First-principles data

According to r2SCAN-D4//ωB97X-D3(BJ), gaseous Ta(SH)5 (name: pentakis(sulfanyl)tantalum) (remark: not checked against measurements) has a vertical ionisation energy (VIE) of 8.89 eV, an adiabatic ionization energy of 8.25 eV, a vertical electron affinity EA_v of 2.00 eV, an adiabatic electron affinity (EA_a) of 2.43 eV and a VDE (anion) of 2.73 eV.

At the ωB97M-V//ωB97X-D3(BJ) level, gaseous SnH3(NCO) (name: trihydrido(isocyanato)tin) (remark: not checked against measurements) shows a vertical ionisation energy (VIE) of 10.55 eV, an adiabatic ionization energy of 10.09 eV, an adiabatic electron affinity (EA_a) of 0.53 eV and a VDE (anion) of 2.33 eV.

According to B2GP-PLYP-D3(BJ)//ωB97X-D3(BJ), gaseous Si(nPr)(OMe) (name: methoxo(propyl)silicon) (remark: not checked against measurements) has a vertical ionisation energy (VIE) of 8.01 eV, an adiabatic ionization energy of 7.54 eV, an adiabatic electron affinity (EA_a) of 0.13 eV and a VDE (anion) of 0.31 eV.

At the r2SCAN-D4//ωB97X-D3(BJ) level, gaseous InMeEt (name: ethyl(methyl)indium) (remark: not checked against measurements) shows a vertical ionisation energy (VIE) of 6.71 eV, an adiabatic ionization energy of 5.82 eV, a vertical electron affinity EA_v of 0.71 eV, an adiabatic electron affinity (EA_a) of 1.18 eV and a VDE (anion) of 1.35 eV.

At the PBE0-D3(BJ)//ωB97X-D3(BJ) level, gaseous MeCHO (name: acetaldehyde) shows a vertical ionisation energy (VIE) of 10.07 eV and an adiabatic ionization energy of 9.96 eV.

At the CCSD(T)//ωB97X-D3(BJ) level, gaseous TaO2 (name: tantalum dioxide) (remark: not checked against measurements) shows a vertical ionisation energy (VIE) of 8.55 eV, an adiabatic ionization energy of 8.55 eV, a vertical electron affinity EA_v of 2.34 eV, an adiabatic electron affinity (EA_a) of 2.41 eV and a VDE (anion) of 2.43 eV.

At the ωB97M-V//ωB97X-D3(BJ) level, gaseous SiF3(NH3) (name: amminetrifluorosilicon) (remark: not checked against measurements) shows a vertical ionisation energy (VIE) of 8.09 eV, an adiabatic ionization energy of 5.42 eV, a vertical electron affinity EA_v of 0.70 eV, an AEA (anion consists of loosely bound fragments) of 2.37 eV and an anion VDE (anion is a weakly bound complex of fragments) of 3.59 eV.

At the PBE0-D3(BJ)//ωB97X-D3(BJ) level, gaseous Y(OMe)3 (name: trimethoxoyttrium) (remark: not checked against measurements) shows a vertical ionisation energy (VIE) of 8.72 eV, an adiabatic ionization energy of 8.52 eV, a vertical electron affinity EA_v of 0.33 eV, an adiabatic electron affinity (EA_a) of 0.51 eV and a VDE (anion) of 0.70 eV.

According to PBE0-D3(BJ)//ωB97X-D3(BJ), gaseous Al(iBu)3 (name: triisobutylaluminium (TIBA)) has a vertical ionisation energy (VIE) of 8.43 eV and an adiabatic ionization energy of 7.71 eV.

At the CCSD(T)//ωB97X-D3(BJ) level, gaseous GaCl(NMe3) (name: chloro(trimethylamine)gallium) (remark: not checked against measurements) shows a vertical ionisation energy (VIE) of 8.40 eV and an adiabatic ionization energy of 7.68 eV.

According to CCSD(T)//ωB97X-D3(BJ), gaseous Nb(NMe2) (name: (dimethylamido)niobium) (remark: not checked against measurements) has a vertical ionisation energy (VIE) of 6.29 eV, an adiabatic ionization energy of 6.01 eV, a vertical electron affinity EA_v of 0.66 eV, an adiabatic electron affinity (EA_a) of 0.70 eV and a VDE (anion) of 0.71 eV.

According to ωB97M-V//ωB97X-D3(BJ), gaseous mmp (name: 1-methoxy-2-methyl-2-propoxyl radical) (remark: not checked against measurements) has a vertical ionisation energy (VIE) of 9.20 eV, an adiabatic ionization energy (rearranged cation) of 5.46 eV, a vertical electron affinity EA_v of 1.75 eV and a VDE (anion) of 2.07 eV.

At the CCSD(T)//ωB97X-D3(BJ) level, gaseous Cd(OH)2 (name: dihydroxocadmium) (remark: not checked against measurements) shows a vertical ionisation energy (VIE) of 10.82 eV, an adiabatic ionization energy of 10.46 eV, a vertical electron affinity EA_v of 0.20 eV, an adiabatic electron affinity (EA_a) of 0.69 eV and a VDE (anion) of 1.54 eV.

According to CCSD(T)//ωB97X-D3(BJ), gaseous TaO(NH2) (name: amidooxotantalum) (remark: not checked against measurements) has a vertical ionisation energy (VIE) of 7.33 eV, an adiabatic ionization energy of 7.28 eV, a vertical electron affinity EA_v of 0.82 eV, an adiabatic electron affinity (EA_a) of 1.00 eV and a VDE (anion) of 1.30 eV.

According to r2SCAN-D4//ωB97X-D3(BJ), gaseous ScOF (name: fluorooxoscandium) (remark: not checked against measurements) has a vertical ionisation energy (VIE) of 9.86 eV, an adiabatic ionization energy of 9.21 eV, a vertical electron affinity EA_v of 1.11 eV, an adiabatic electron affinity (EA_a) of 1.20 eV and a VDE (anion) of 1.23 eV.

According to PBE0-D3(BJ)//ωB97X-D3(BJ), gaseous Se(NH2)2 (name: diamidoselenium) (remark: not checked against measurements) has a vertical ionisation energy (VIE) of 8.80 eV and an adiabatic ionization energy of 7.91 eV.